DFT results

crystal  method  remark  ΔE_rxn (species adsorbed separately) [eV]
the reaction ZrCp2* + H* → Zr(Cp)* + CpH* on Si-terminated ZrSi2(021) (axes c < a < b)  rev-vdW-DF2  this method puts whole depositions too far uphill  -0.17